First-principles data

r2SCAN on HSE06 geometries run on ferroelectric orthorhombic HfO₂, Y_{Hf}–F_{O} center, charge +1, spin 1/2, on the O site with 3 Hf at a mean 2.10 Å, about C1 symmetry, nucleus: Hf with 7 O at 2.09 to 2.23 Å, 2.12 Å from the atom with the most spin (remark: the electron may be partly the host's own) finished: net spin on the atom (in its Voronoi cell) = -0.011 electrons
hybrid DFT (HSE06) run on 3C-SiC in F-43m, Pt on Si's site, 3C polytype, charge -1, spin 3/2, about Td symmetry, nucleus: Si with 4 C at 1.85 to 1.90 Å, 3.1 Å from the atom with the most spin, mean of 12 alike finished: net spin on the atom (in its Voronoi cell) = 0.031 electrons, net p spin on the atom (in its PAW sphere) = -0.001 electrons, net d spin on the atom (in its PAW sphere) = 0.011 electrons
r2SCAN on HSE06 geometries run on zinc-blende SiGe in F-43m, Coᵢ defect, an ordered alloy, charge 0, spin 3/2, about Td symmetry, nucleus: Si with 4 Ge at 2.40 Å, 9.9 Å from the atom with the most spin, mean of 12 alike finished: net spin on the atom (in its Voronoi cell) = 0.007 electrons
DD-PBE0 on HSE06 geometries run on Si, Tiᵢ defect, charge 0, spin 1, about C3v symmetry, nucleus: Si with 4 Si at 2.35 to 2.36 Å, 4.52 Å from the atom with the most spin, mean of 3 alike (remark: the ground state is unsure) finished: net spin on the atom (in its Voronoi cell) = 0.006 electrons
DD-PBE0 on HSE06 geometries run on rutile SnO₂ in P4₂/mnm, Cr_{Sn} defect, charge -1, spin 3/2, about D2h symmetry, nucleus: Sn with 6 O at 2.03 to 2.09 Å, 3.68 Å from the atom with the most spin, mean of 4 alike finished: net spin on the atom (in its Voronoi cell) = 0.002 electrons
hybrid DFT (HSE06) run on β-Si₃N₄ in P6₃/m, Nb_{Si} defect, charge -1, spin 1, about Cs symmetry, nucleus: Si with 4 N at 1.66 to 1.76 Å, 3.03 Å from the atom with the most spin, mean of 2 alike finished: net spin on the atom (in its Voronoi cell) = 0.019 electrons, net s spin on the atom (in its PAW sphere) = 0.003 electrons, net p spin on the atom (in its PAW sphere) = 0.007 electrons, net d spin on the atom (in its PAW sphere) = 0.003 electrons
DD-PBE0 on HSE06 geometries run on monoclinic ZrO2 in P21/c, La on Zr's site next to N on O's site, charge +3, spin 1/2, on the O site with 3 Zr at a mean 2.09 Å, about C1 symmetry, nucleus: Zr with 7 O at 2.02 to 2.30 Å and 1 N at 2.58 Å, 2.58 Å from the atom with the most spin finished: net spin on the atom (in its Voronoi cell) = 0.003 electrons
DD-PBE0 on HSE06 geometries run on hexagonal La₂O₃, F_{O}–Al_{La} center, charge 0, spin 1/2, on the O site with 6 La at a mean 2.73 Å, about C1 symmetry, nucleus: La with 7 O at 2.33 to 2.87 Å, 3.7 Å from the atom with the most spin (remark: the cell is far too small for this state) finished: net spin on the atom (in its Voronoi cell) = 0.105 electrons